Calculated properties

Formula & Theory & Linear-in-k spin-splitting parameter of the conduction band edge from HSE06 [eV Å] & Rashba contribution to the spin texture at the conduction band edge (HSE06) [%] & Valley splitting at the valence band maximum (HSE06) [meV] & Offset of the smallest direct gap above the band gap from the HSE06 hybrid functional with spin-orbit interaction [eV] \\
\hline
chalcopyrite Ga0.5Al0.5As & HSE06 with spin-orbit coupling & 0.05 & 0.00 & 0.000 & 0.00 \\